Simulation summary

Sn5PbPt3 (P4/nmm), H_i center
functional: DFT-r2SCAN
ΔV_rel(H_i): 15.3 Å3
total magnetic moment of the cell with one extra H atom relative to the pristine cell: 0.00 Bohr magnetons

Al5Ge (Cmmm), interstitial H
functional: DFT-r2SCAN
ΔV_rel(H_i): 4.9 Å3
total magnetic moment of the cell with one extra H atom relative to the pristine cell: 0.00 Bohr magnetons